DFT results

crystal; symmetry; theory; longitudinal wave speed cL in a polycrystal [km/s]; polycrystalline transverse sound velocity [km/s]; ΘD (elastic) [K]
cubic Mo3Pt; #221; MACE-MPA-0 (machine-learned potential); 5.471; 2.505; 335.9